Simulation summary

When an O atom (bonded to 4 In; 2.82 Å from the defect) at interstitial H (charge -1; as H on metal; nearest metals In at 1.8 Å, Ga at 2.3 Å, Ga at 2.9 Å, In at 3.0 Å and Ga at 3.2 Å) in amorphous In-Ga-O with In:Ga = 1:1 is calculated with DFT-r2SCAN (remark: such values missed their lab check; a learned potential made the glass; usually not the lowest form at this charge; the sign means little, as η is near 1), the ¹⁷O quadrupolar coupling constant C_Q is -2.49 MHz and the electric-field-gradient (EFG) asymmetry η is 0.97. When H₃O⁺-mediated Si–N hydrolysis in the SiN_x cluster model Si(NH₂)₃-NHSi(NH₂)₃ in aqueous acid (1 M etchant, 3 more waters treated explicitly, associative channel) is calculated with B3LYP-D4/C-PCM (remark: this method missed its lab check; probably overstates the barrier, as another protonated group would leave first; another path, with a much lower barrier, may be taken instead; ωB97M-V's Si-N barriers are far below those from measured etch rates), the free energy difference at 25 °C between the two points that fix the ωB97M-V barrier (upper minus lower) is 49.6 kJ/mol. We ran DFT-r2SCAN on the 11 O atoms (those within 4 Å of the defect) at interstitial H (charge -1; as H on metal; nearest metals In at 1.8 Å, In at 2.0 Å, Ga at 2.8 Å, In at 3.0 Å and In at 3.6 Å) in amorphous In-Ga-O with In:Ga = 1:2 (remark: not checked against measurements; a learned potential made the glass; usually not the lowest form at this charge; includes a lasting rearrangement of the glass; without the cell's charged background, about 0.2 eV higher per unit of positive charge) and found that its site-averaged initial-state O 1s CLBE shift relative to the same sites without the defect is -0.17 eV. We ran DFT-HSE06 on an extra H atom at an interstitial site in a stack of monoclinic HfO₂(001) between Ti₃AlC(001) electrodes (in monoclinic HfO₂, 5.4 Å from the outermost electrode plane at interface 1, 7.5×10¹³ cm⁻²) (remark: one site in one model; run without spin) and found that its charge state at the electrode Fermi level is -1 e, its number of electrons donated to the metal gate by the defect, Bader partitioning is -0.24, its nearest-neighbour distance of the H atom (H–Hf) is 2.08 Å and its QTAIM atomic charge of H is -0.60 e. When a Cl atom (bonded to 3 Mo of the surface) of the adsorbed product of the step BCl3 → BCl2* + Cl* on clean (110) surface of molybdenum (surface coverage 0.89 nm⁻²) is calculated with r²SCAN on r²SCAN+rVV10 geometries (remark: the product may have lower forms), the Bader effective charge of chlorine in the ground state is -0.65 e, the atoms-in-molecules (AIM) charge on Cl with the core vacancy present and its charge counted is -0.12 e and the Bader electrons gained by the adsorbate upon core-hole creation (overestimates the charge transfer) is 0.51. We ran r²SCAN+rVV10 on BH₃ adsorbate on a clean TiO₂(101) substrate (anatase phase) (associative (non-dissociative) adsorption at 0.86 nm⁻²) and found that its surface deformation energy is 0.42 eV, its deformation energy of the adsorbate is 1.12 eV, its interaction energy between the distorted adsorbate and distorted surface is -3.12 eV, its ΔEc,nl on adsorption (nonlocal dispersion term) is -0.14 eV, its ZPE change on adsorption is 0.15 eV and its highest harmonic wavenumber of the adsorbate is 2556 cm^-1. When a C atom (in CH3; bonded to 3 H, and to Al of the surface) of reacted AlMe3 (split into C2H6Al (on O) and CH3 (on Al)) on am-Al₂O₃ with a surface OH concentration of 7.2 per nm² (surface coverage 0.90 nm⁻²) is calculated with PBEsol ΔSCF on r²SCAN+rVV10 geometries (remark: not checked against measurements; one small patch, and a learned potential made the glass; the surface is metastable, as it has a lower form; other products may be lower), the shift in C 1s binding energy from that of C bonded to 3 H and Al in gaseous trimethylaluminum (TMA) is -1.81 eV. We ran scalar-relativistic r²SCAN on an isolated P⁰–Rb⁰ atom pair (lowest state found, E(AB) − E(A) − E(B)) (remark: not checked against measurements) and found that its potential energy of interaction with the atoms 1.8 Å apart is 4.687 eV, its potential energy of interaction with the atoms 2 Å apart is 2.229 eV, its potential energy of interaction with the atoms 2.2 Å apart is 0.949 eV, its potential energy of interaction with the atoms 2.4 Å apart is -0.228 eV and its potential energy of interaction with the atoms 2.6 Å apart is -0.829 eV. When an O atom (bonded to 3 Ga; 2.83 Å from the defect) at interstitial H (charge +1; as a hydroxyl; nearest metals Ga at 2.4 Å, Zn at 2.5 Å, Ga at 2.7 Å, Ga at 2.8 Å and Zn at 2.8 Å) in amorphous Ga-Zn oxide (Ga:Zn = 2:1) is calculated with HSE06 on r²SCAN geometries (remark: such values missed their lab check; a learned potential made the glass), the ¹⁷O quadrupolar coupling constant C_Q is 4.69 MHz. We ran ωB97M-V//ωB97X-D3(BJ) on cleavage of free GeF₂(OH)⁺ into GeF(OH) and F with the charge retained on the F fragment (remark: not checked against measurements) and found that its dissociation energy D_0 is 11.06 eV. We ran HSE06 (partly with r²SCAN force constants) + T-matrix and Boltzmann transport on an Au_Mg center in MgO (charge state -1, free-carrier scattering neglected) (remark: the same calculation in r2SCAN missed its lab check on dopants that give free carriers; the defect's scattering is probably a little low; may not be converged in the phonon mesh) and found that its lattice thermal conductivity at room temperature for a defect concentration of 1 × 10¹⁷ cm⁻³ is 54.8 W m-1 K-1, its κph (T = 300 K, n_def = 1 × 10¹⁸ cm⁻³) is 54.4 W m-1 K-1, its phonon contribution to the thermal conductivity at room temperature with 1 × 10¹⁹ defects per cm³ is 51.6 W m-1 K-1, its lattice thermal conductivity κL (300 K, 1e20 defects/cm³) is 37.5 W m-1 K-1 and its phonon heat conductivity for 1 × 10²¹ defects per cubic centimeter at room temperature is 13.6 W m-1 K-1. When CH₃C(CH₂)(CH₃)NH₂ on the (0001) surface of ruthenium is calculated with r²SCAN+rVV10//rev-vdW-DF2 (remark: the same calculation in rev-vdW-DF2 missed its lab check), the formation energy relative to CH₄(g), NH₃(g) and H₂(g) is 1.59 eV. We ran DFT-r2SCAN on shear displacement of 1/2[11̄0] across the (111) slip plane in AlSb (F4̄3m) (shuffle set, 3% tensile strain normal to the slip plane, including work against the constant normal stress) and found that its magnitude of the slip displacement vector is 4.368 Å. When monoclinic (P21/c) ZrO2 with Sc on 6.25% of the cation sites and compensating vacancies on 1.56% of the O sites (clamped to the polar phase's (111) plane at -1% biaxial strain, in its own lowest orientation, one quasi-random Zr30Sc2O63 cell) is calculated with HSE06 on r²SCAN+rVV10 geometries (remark: not checked against measurements; the monoclinic phase is strongly distorted), the HOMO energy relative to the polar Pca2_1 film, anion-aligned is -0.13 eV and the anion-aligned conduction band edge, with the polar Pca21 film's conduction band edge as zero is 0.18 eV. When the transition state of the gas-phase oxidative addition Ir(acac)(CO) + CH3CH2I → Ir(C2H5)(acac)I(CO) (singlet path; acac: acetylacetonate) is calculated with ωB97X-D3(BJ), the C-I distance (breaking bond) is 2.39 Å, the Mayer bond order (MBO) of the C–I bond being broken is 0.73, the distance between the Ir and C atoms of the bond being made is 2.60 Å, the Mayer bond index for the forming Ir-C bond is 0.30, the distance between the Ir and I atoms of the bond being made is 2.58 Å and the Mayer bond index for the forming Ir-I bond is 0.69. We ran HSE06 on r²SCAN geometries on an O atom (bonded to 2 In and 2 Zn; 3.11 Å from the defect) at an O vacancy holding two H (charge 0; as two H on metals; the missing O was bonded to 3 In and 1 Zn; nearest metals In at 2.0 Å, In at 2.5 Å, Zn at 2.5 Å, In at 2.7 Å and In at 2.8 Å) in non-crystalline In–Ga–Zn oxide with [In]:[Ga]:[Zn] = 5:1:3 (remark: such values missed their lab check; a learned potential made the glass; includes a lasting rearrangement of the glass) and found that its ¹⁷O quadrupolar coupling constant C_Q is 2.87 MHz. We ran r²SCAN + harmonic transition-state theory on O vacancy in the vicinity of the a-InGa₃Zn₂O₈/a-HfO₂ interface (2.6 Å into the amorphous InGa3Zn2O8 from interface 2, total charge +2, reaction: H in the O vacancy + H on a nearby anion → the vacancy + H2) (remark: one path at one site in one model; the reactants have a lower arrangement; only H's modes are counted; no tunnelling; not checked against measurements) and found that its hydrogen-to-deuterium isotope effect on the forward reaction rate at 125 °C is 2.7 and its hydrogen-to-deuterium isotope effect on the forward reaction rate at 400 °C is 2.0. We ran DFT-r2SCAN on interstitial O at the Σ11 (113)[1-10] symmetric tilt grain boundary in L12 Al3Sc (0.9 at/nm² of solute) and found that its minimum O-Al distance is 1.83 Å, its minimum O-Sc distance is 2.12 Å, its net Bader charge of the O solute atom is -1.75 e and its Δδn (normal expansion, relative to clean GB) is 0.05 Å. When the reaction Ge2H6 → GeH3* + GeH3* (opening one of the surface's Si-O bonds) on dried a-SiO₂ with strained, exposed Si sites and 1.4 free OH/nm² (in-plane cell area 1.45 nm², pressure of the gas 10 Pa) is calculated with transition-state theory on rev-vdW-DF2//r²SCAN+rVV10 (remark: this method missed its lab check on sticking probabilities; one patch of a glass that a learned potential made; the slab has a lower form; with estimated vibrations), the log k (base 10, k in s⁻¹) for the surface reaction from the adsorbed state at 250 °C is -0.4. When H (interstitial) at the C54-TiSi₂ (011) twin GB (0.88 solute atoms per nm², axes named a < b < c) is calculated with r²SCAN + Landauer transport (remark: this method missed its lab check on pure metals' clean boundaries), the RA_doped − RA_clean is -0.031 fΩ m², the specific resistance (resistance × area) is 0.792 fΩ m², the average probability of electron reflection is 32.6 % and the ballistic Landauer conductance per unit area is 0.4121 ×10¹⁵ S/m². When the aqueous cleavage of the Si-N bond of Si(NH2)(OH)2-NH2 (a cluster model of silicon nitride) by water (helped by H3PO4) (3 further explicit waters, etchant at 1 mol/L, associative path) is calculated with B3LYP-D4/C-PCM (remark: this method missed its lab check; ωB97M-V's Si-N barriers are far below those from measured etch rates), the free energy difference at 25 °C between the two points that fix the ωB97M-V barrier (upper minus lower) is 17.7 kJ/mol. We ran r²SCAN + Boltzmann transport with a constant mean free path on AuMg₃ (P3̄c1) (relaxed using the r2SCAN functional) (remark: this method missed its lab check; the bands' parts of the mean Hall coefficient nearly cancel, so unequal scattering could change even its sign) and found that its Hall carrier concentration nH at 295 K (from the magnitude of the mean RH) is 16.2 ×10²² cm⁻³ and its Hall mobility μH at 295 K per nanometer of mean free path is 0.236 cm2/V·s. When the gas-phase reaction AlMe(OMe)2 → AlMe(OMe) + OMe is calculated with r²SCAN-D4//PBE0-D3(BJ) (remark: not checked against measurements), the DH_298 (bond dissociation enthalpy) is 448.1 kJ/mol. When an Sn atom inserted into amorphous Si₃N₄ (q = 0, ensemble mean over amorphous models, lowest-energy site in each) is calculated with DD-PBE0 on r²SCAN geometries (remark: not checked against measurements; a learned potential made the glass; the guest binds to a flaw of the glass in some cells), the solution energy relative to a free Sn atom is -1.07 eV. When a shorted capacitor of polar (Pca21) ZrO2 (111) between N-ended VN(111) electrodes (6 cation planes thick, rock-salt VN strained to fit the film, abrupt single-domain model, polarization counted from cubic fluorite) is calculated with PBEsol on r²SCAN+rVV10 geometries (remark: the same calculation in r2SCAN+rVV10 missed its lab check; the electrode is strained by up to 6.5%; an electrode reconstructed; includes any change in the interface's bonding), the electron barrier change ΔΦn upon polarization switching (away from the electrode minus toward it) is -0.33 eV. We ran r²SCAN+rVV10 on the reaction H2 → H* + H* (with one H going to the surface's N) on bare tetragonal W2N(001), of the β-Mo2N type (1.46 nm² periodic slab model) (remark: this method missed its lab check on barriers; the slab has a lower form) and found that its ΔETS (vs. separated reactants) is 0.46 eV. When one added water molecule (whole or as two hydroxyls) in amorphous In-Ga-Zn oxide (In:Ga:Zn = 1:4:1) (at a site beside a void where it rests at charge 0 as a whole molecule, with O bonded to In at 2.24 Å) is calculated with DFT-HSE06 (remark: a learned potential made the glass; not checked against measurements, and a related check on crystals missed; one site in one model), the dissociation energy ΔE_diss (intact molecule → two hydroxyls) is 0.03 eV. We ran RPBE//rev-vdW-DF2 on CoH(PF₃)₂* → CoH(PF₃)* + PF₃* on Al/Co-terminated CoAl(110) (remark: this method puts whole depositions too far uphill; a ligand is bound by another atom than usual; the program warned about an electronic state) and found that its reaction energy at infinite separation of the adsorbed species is -0.50 eV. We ran r²SCAN-D4//ωB97X-D3(BJ) on gaseous AlHF (name: fluorohydridoaluminium) and found that its adiabatic ionization energy is 7.91 eV. When the 4-cation-layer rutile (P42/mnm) SnO₂(110) slab in vacuum (2×1 in-plane cell, uptake of 2 HCl per face per 43 Å²) is calculated with r²SCAN+rVV10 (remark: not checked against measurements; sensitive to the arrangement of H), the magnitude of the vacuum-level step across the film is 0.00 eV and the ionisation energy minus that of the adsorbate-free film (taken from the bulk valence band edge, mean of both sides) is -0.15 eV. When the aqueous cleavage of the Si-H bond of Si(OSiH3)(SiH3)(OH)-H (a cluster model of silicon with oxygen) by HF (1 M etchant, 3 more waters treated explicitly, associative channel) is calculated with ωB97M-V/SMD//B3LYP-D4 (remark: this method missed its lab check), the complexation free energy at 25 °C (reactant complex minus separated reactants) is 21.5 kJ/mol, the G(TS1) − ΣG(isolated reactants) at 25 °C (Si–F bond formation and 3 H transfers) is 55.8 kJ/mol, the Gibbs free energy change for forming the intermediate adduct from the separated reactants at 25 °C is 15.7 kJ/mol, the G(TS2) − G(separated reactants) for Si–H cleavage with 3 H transfers at 25 °C is 69.5 kJ/mol and the G_rel of the product complex (25 °C, reference: infinitely separated reactants) is -87.5 kJ/mol. When the splitting of adsorbed Ta(NH₃)Br₄ into adsorbed Ta(NH₃)Br₃ and one bromine adatom on the nitrogen-terminated (101̄1) plane of epsilon-phase TaN is calculated with r²SCAN+rVV10//rev-vdW-DF2 (remark: the same calculation in rev-vdW-DF2 missed its lab check), the barrier height from the adsorbed reactant to the transition state is 0.00 eV.